DFT results

amorphous MoO3 with 4.1 OH/nm² (model of the native oxide on Mo), reaction Hf(NMe2)4 → Hf(NMe2)3* + NMe2* (Hf(NMe2)4 = tetrakis(dimethylamido)hafnium) at a full inhibitor layer of aniline (bound by aniline + OH* → C6H6N* + H2O; 2.7 per nm²), 1.46 nm² supercell by r2SCAN+rVV10 (remark: not checked against measurements; one patch of a glass that a learned potential made) => reaction energy (from the separated reactants to the adsorbed products) -1.70 eV
bare W(110), ordered monolayer of the phosphonic acid C11H25O4P (R-PO(OH)2 → RPO3H* + ½ H2, R = 11-hydroxyundecyl), 3.54 molecules per nm², 1 per cell by BEEF-vdW on rev-vdW-DF2 geometries (remark: not checked against measurements) => reaction energy per molecule (from the uncoated surface and the gas, negative if favourable) -3.06 eV, work function of the uncoated surface 5.05 eV
P21/c monoclinic phase of ZrO2 with In dopants on 3.12% of cation sites and Nb co-dopants on 3.12%, zero external stress, random alloy modelled by one Zr30InNbO64 SQS by r2SCAN+rVV10 => mean Bader charge of In 2.04 e, mean Bader charge of Zr 2.68 e, mean Bader charge of Nb 2.88 e, mean Bader charge of O -1.33 e
O interstitial in amorphous In-Zn-O (In:Zn = 1:3), charge -1, with O bonded to Zn at 1.94 Å, In at 2.14 Å, Zn at 2.27 Å, Zn at 2.28 Å by r²SCAN (remark: a learned potential made the glass; a lower form of another sort isn't counted) => Bader charge of that O -0.97 e
F atom adsorbed on the Mo(110) surface by r2SCAN+rVV10//rev-vdW-DF2 (remark: the same calculation in rev-vdW-DF2 missed its lab check) => adsorption energy (negative if bound) -5.14 eV, formation energy (against HF(g) and H2(g)) -1.47 eV
layered hexagonal (held flat) Ga0.75Sc0.25N with Y on 8.33% of the cation sites, stress-free, one quasi-random Ga32Sc12Y4N48 cell by GGA-PBEsol (remark: not checked against measurements) => energy relative to the wurtzite phase 198.2 meV per formula unit
4H-CSi (P63mc), H_i-Cl_C pair, 4H polytype, charge +1, spin 1/2, on the quasi-cubic site of C, about C1 symmetry, nucleus: Si with 4 C at 1.88 to 1.89 Å, 4.88 Å from the atom with the most spin by DD-PBE0 on HSE06 geometries (remark: the isotropic part lacks core polarization) => isotropic ²⁹Si hyperfine coupling a -34.1 MHz, axial ²⁹Si hyperfine coupling b (A∥ = a + 2b) -1.12 MHz
a-InGaO (In:Ga = 1:1), O atom (bonded to 3 In and 1 Ga at 1.83 to 2.58 Å), defect-free, melt-quenched sample 3 by LAK on r2SCAN geometries (remark: such values missed their lab check; a learned potential made the glass) => quadrupole coupling C_Q of ¹⁷O -3.06 MHz
amorphous oxide with a metal composition of In:Ga:Zn = 4:1:1, O atom (bonded to 2 In and 1 Zn; 3.93 Å from the defect) at an O vacancy holding one H (charge -1; as H on metal; the missing O was bonded to 1 In and 2 Ga; nearest metals Zn at 1.7 Å, In at 1.8 Å, In at 2.3 Å, In at 2.4 Å and Ga at 3.5 Å) by r²SCAN (remark: such values missed their lab check; a learned potential made the glass; metals trap two of the electrons, and in HSE06 such forms are almost never as stable as charge +1) => quadrupole coupling C_Q of ¹⁷O 5.04 MHz, field-gradient asymmetry η 0.22
amorphous InGaZnO4 of low density (5.53 g/cm³), O atom (neighbours Ga at 1.89 Å (which has 4 O), Ga at 1.91 Å (3 O), In at 2.12 Å (5 O); 3.04 Å from the defect) at an O vacancy (charge +1; the missing O was bonded to 1 Ga and 2 Zn; nearest metals Ga at 1.6 Å, Zn at 1.9 Å, Ga at 3.0 Å, Zn at 3.2 Å and Ga at 3.7 Å) by r²SCAN (remark: not checked against measurements; a learned potential made the glass; this form is never the stable one in HSE06) => isotropic ¹⁷O hyperfine coupling -40.7 MHz, principal ¹⁷O hyperfine value (smallest in size) -30.7 MHz, principal ¹⁷O hyperfine value (middle in size) -31.1 MHz, principal ¹⁷O hyperfine value (largest in size) -60.4 MHz
trigonal O2Si (P3121), low-quartz structure, uniaxial strain ⊥ (10-10), laterally clamped by r²SCAN (remark: on a k-mesh that may miss the band edges) => theoretical band gap (at 0% tensile strain) 6.62 eV, theoretical band gap (at 1.2% tensile strain) 6.57 eV, theoretical band gap (at 3% tensile strain) 6.49 eV, theoretical band gap (at 6% tensile strain) 6.32 eV, theoretical band gap (at 7.5% tensile strain) 6.23 eV, theoretical band gap (at 9% tensile strain) 6.13 eV
α-Al2O3 (R-3c), Si on Al's site, charge 0, spin 1/2, about C3 symmetry, nucleus: Al with 6 O at 1.92 Å, 2.81 Å from the atom with the most spin by PBEsol on HSE06 geometries (remark: this charge is never the stable one; the isotropic part lacks core polarization) => isotropic ²⁷Al hyperfine coupling a -8.54 MHz, axial ²⁷Al hyperfine coupling b (A∥ = a + 2b) 0.81 MHz